Computed values

optB88-vdW run on rhombohedral BiSb3 (space group No. 166) finished: lowest zone-center optical phonon frequency (negative if imaginary) = 35.95 cm^-1